Computed values

Calculations on HfNi4Ag (space group F-43m, No. 216) with r²SCAN yield a compression modulus of 196 GPa.